Calculated properties

With r²SCAN, we obtain for Zr$_5$Al$_2$AsN (space group C2/c, No. 15) an average volume per atom of 18 Å³/atom. With r²SCAN, we obtain for ScZrNi4B4C2 (space group P4/mmm) an average volume per atom of 10 Å³/atom.